Simulation summary

Li₄Fe₄S₄TeSe₃ (No. 156) by DFT (r2SCAN) => electronic density of states near the Fermi level (within about 0.4 eV) 0.570 states/eV per atom
SnPbS₂ (tin lead sulfide) (No. 123), (110) face, 8.8 Å thick layer by DFT (LDA) => surface energy γ 0.41 J/m^2
SnPtS2Se2 (P-3m1), neutral S vacancy, 24-atom cell, from the pure elements by PET-OMat-S (machine-learned potential) (remark: doubtful: it includes the strain energy of another functional's geometry) => defect formation enthalpy ΔH_f 1.29 eV
LiHf2Rh4In (R-3m), neutral Hf-on-Li antisite, 32-atom cell, from the pure elements by DFT (PBE) (remark: doubtful: it includes the strain energy of another functional's geometry) => defect formation enthalpy ΔH_f -0.05 eV
rutile SnO₂, (001) face, 6.5 Å thick layer by r²SCAN+rVV10 => conduction band minimum below the vacuum level 6.10 eV; vs lab value: SnO2 (P42/mnm): electron affinity = 4.8 eV
Ge₅Sn (No. 10), neutral tin vacancy (V_Sn), 24-atom host supercell, Ge-rich regime by DFT (PBEsol) => defect formation enthalpy ΔH_f 2.38 eV
Ca₂NH (No. 164), (112̄0) face, 5.3 Å thick layer by hybrid DFT (HSE06) => conduction band minimum below the vacuum level 1.69 eV
MoSTe (No. 186), tungsten at the molybdenum position (W_Mo), substitution level 1/8 by PBE+D3(BJ) => lattice parameter a 3.314 angstrom, unit cell dimension c 12.75 angstrom, mean dopant-site bond length (CN = 6) 2.564 angstrom, per-atom volume change ΔV/V_0 0.116 %
Hf2TiMoSi8 (P2) by DFT (PBEsol) => electronic density of states near the Fermi level (within about 0.4 eV) 0.330 states/eV per atom
Ga₂SeS (No. 156) by PBE+D3(BJ) => formation energy from the elements -0.63 eV per atom
B1 CaO, (110) face, 6.8 Å thick layer by PBE0@PBE => ionization potential (IP) 5.35 eV
NaCl-type HfC by DFT (LDA) => electronic density of states near the Fermi level (within about 0.4 eV) 0.145 states/eV per atom
PtNiGe₂ (platinum nickel germanide) (No. 31), (100) face, 7.2 Å thick layer by rev-vdW-DF2 => electronic density of states near the Fermi level (within about 0.4 eV) 0.520 states/eV per atom
Y₂Al₄InGaN₈ (No. 12) by DFT (r2SCAN) => electron effective mass m* 0.23 m₀
ZrTiN (zirconium titanium nitride) (No. 65), oxygen at the nitrogen position (O_N) (next to 2 Ti and 4 Zr), dopant: O, 25% by optB88-vdW => electronic density of states near the Fermi level (within about 0.4 eV) 0.575 states/eV per atom
SiC (R3m) by DFT (PBEsol) => lattice parameter a 3.081 angstrom, unit cell dimension c 31.04 angstrom, ρ_calc 3.130 g/cm³, ⟨d_NN⟩ 1.818 angstrom, shortest nearest-neighbor distance 1.605 angstrom; vs lab value: SiC (α, P63mc): density = 3.17 g/cm³ (ceramic, sintered with B and Al additions, about 99% dense)
MgSiP₂ (No. 33), (010) face, 4.0 Å thick layer by DFT (PBE) => ⟨d_NN⟩ 2.243 angstrom, slab thickness between the outermost nuclei 2.971 angstrom, shortest nearest-neighbor distance 2.134 angstrom
NbWTe₄ (niobium tungsten telluride) (No. 187), neutral tellurium-on-niobium antisite (Te_Nb), simulation box of 24 atoms by DFT (PBE) => electronic density of states near the Fermi level (within about 0.4 eV) 0.403 states/eV per atom
ScAlN2 (R3m), neutral Sc vacancy, 28-atom cell, from the pure elements by DFT (r2SCAN) => defect formation enthalpy ΔH_f 9.31 eV
ZrGe2O6 (C222) by rigid-ion Morse (force field) => V/N 20.2 Å3/atom
B4PN3 (P-43m) by DFT (PBEsol) => electron effective mass m* 0.35 m₀
monoclinic HfO₂, (001) face, 7.9 Å thick layer by DFT (r2SCAN) => surface energy γ 1.60 J/m^2
SnMoS₄ (tin molybdenum sulfide) (No. 187), selenium at the sulfur position (Se_S) (next to 3 Mo), substitution level 1/16 by DFT (LDA) (remark: doubtful: it includes the strain energy of another functional's geometry) => substitution energy E_sub 0.31 eV
intermetallic GaBi, slab model of the (110) surface, ~11 Å thick, outermost Bi replaced by As by DFT (PBEsol) => work function Φ 4.54 eV
BaSrBi₅Sb (barium strontium bismuth antimonide) (No. 123) by DFT (PBEsol) (remark: doubtful) => electronic density of states near the Fermi level (within about 0.4 eV) 0.555 states/eV per atom
SiGe (Pmm2), neutral Ge vacancy (next to 1 Ge and 3 Si), 32-atom cell by AM05 => calculated electronic gap between occupied and empty levels 0.000 eV
SnO (tin oxide) (No. 31), isolated sheet, 3 ML by PBE+D3(BJ) => conduction band minimum below the vacuum level 3.30 eV; vs lab value: SnO (P4/nmm): electron affinity = 3.8 eV (printed film about 4 nm thick, UPS)
SC16 GaAs (Pa-3), (001) surface, 7.1 Å film by DFT (LDA) => conduction band minimum below the vacuum level 4.06 eV; vs lab value: GaAs (F-43m): electron affinity = 4.07 eV (p-type)
CsSrBr₃ (cesium strontium bromide) (No. 62), (001) face, 8.1 Å thick layer by WC => conduction band minimum below the vacuum level 1.48 eV
Lu₂AlGaB₈ (lutetium aluminum gallium boride) (No. 38), (010) face, 9.2 Å thick layer by DFT (r2SCAN) => ⟨d_NN⟩ 1.961 angstrom, slab thickness between the outermost nuclei 8.167 angstrom, shortest nearest-neighbor distance 1.703 angstrom
Pb₇S₆Se (No. 166) by WC => calculated largest spacing between adjacent energy levels near the Fermi level 0.308 eV, calculated electronic gap between occupied and empty levels 0.308 eV
CaIrS₃ (calcium iridium sulfide) (No. 63) by DFT (PBE) => formation energy from the elements -0.90 eV per atom